Simulation summary

At the AM05 level, a Ge₂LuNi₂(100) slab (#139) (d_slab = 8.1 Å) shows a workfunction of 4.3 eV.